Computed values

formula  symmetry  functional  atomic volume [Å3/atom]
Nb4Cr3Ru  Pmmm, No. 47  r2SCAN  15.1
Li2FeCr(PO4)2  P21/m, No. 11  r2SCAN+U  10.6
Er3Ni19B10  C2/m  r2SCAN  10.0
Sm3CoGaS7  P63, No. 173  r2SCAN  21.3
Sr2RhGa  R3m, No. 160  r2SCAN+rVV10  32.4
Rb3Dy2ErO6  C2/m, No. 12  r2SCAN  16.9
La2PtCu3Ge4  P-4m2, No. 115  r2SCAN  18.5
GdPoCl  P4/nmm, No. 129  r2SCAN+rVV10  26.9